{"compound": "am-SiO2 with a surface F concentration of 4.1 at./nm²", "system": "C atom (in C4H8O; bonded to 2 H and 2 C; one of 2 alike) of reacted butanal (inserted into a surface Si-O bond), coverage 0.69 × 10¹⁴ cm⁻²", "method": "PBEsol ΔSCF on r²SCAN+rVV10 geometries", "remark": "not checked against measurements; one small patch, and a learned potential made the glass; the surface is metastable, as it has a lower form; other products may be lower", "core-level C 1s binding-energy shift (relative to C bonded to 2 H and 2 C in gaseous butanal, a mean over 2 such atoms) [eV]": -0.70}
{"compound": "hydroxylated monoclinic ZrO2(001) surface (7.5 bridging OH/nm²)", "system": "C atom (in C9H17N2Zr; bonded to 3 H and N; C-N 1.45 Å; one of 2 alike) of the adsorbed product of the step O-H* + ZrCp(NMe2)3 → O-Zr(C5H5)(NMe2)2* + HNMe2, coverage 0.93 × 10¹⁴ cm⁻²", "method": "HSE06 ΔSCF on r²SCAN+rVV10 geometries", "remark": "not checked against measurements; the product may have lower forms", "shift in C 1s binding energy from that of C bonded to 3 H and N in tris(dimethylamido)cyclopentadienylzirconium vapour [eV]": -1.00}
{"compound": "Si(100)-(2×1):H,OH with one of each on every dimer and all OH along the same edge of the row", "system": "C atom (in a molecule with no bond to the surface; bonded to 3 H and C; one of 2 alike) of intact adsorbed iPrOH, coverage 0.85 × 10¹⁴ cm⁻²", "method": "HSE06 ΔSCF on r²SCAN+rVV10 geometries", "remark": "not checked against measurements; the surface is metastable, as it has a lower form", "C 1s core-level shift (CLS) relative to C bonded to 3 H and C in gas-phase iPrOH, averaged over 2 such atoms [eV]": -1.27}
{"compound": "hydroxylated (-111) face of monoclinic-phase HfO2 bearing 2.3 terminal and 2.3 bridging OH groups per square nanometer", "system": "C atom (in C4H11HfN2; bonded to 3 H and N; one of 3 alike) of the adsorbed product of the step O-Hf(NMe2)3* → O-Hf(NMe2)(NMeCH2)* + HNMe2 (earlier: Hf(NMe2)4 binds at O-H and loses NMe2 as HNMe2), coverage 0.76 × 10¹⁴ cm⁻²", "method": "HSE06 ΔSCF on r²SCAN+rVV10 geometries", "remark": "not checked against measurements; the product may have lower forms", "carbon 1s core-electron binding-energy shift relative to C bonded to 3 H and N in gaseous Hf(NMe2)4, averaged over 8 such atoms [eV]": -0.33}
{"compound": "4H-SiC", "space_group": "No. 186", "system": "F–Ti defect pair (F_C–Ti_Si), 4H polytype, charge +1, on the C site with 4 Si at 1.88 to 1.90 Å and the Si site with 4 C at 1.88 to 1.89 Å, atom: C with 3 Si at 1.86 to 1.88 Å and 1 Ti at 1.98 Å, 2.0 Å from the defect", "method": "HSE06 ΔSCF on r²SCAN geometries", "remark": "such values missed their lab check", "C 1s core-level shift relative to the same site in the perfect crystal [eV]": -0.07, "C 1s XPS chemical shift vs. the mean of all carbon sites in the defect-free crystal [eV]": -0.09}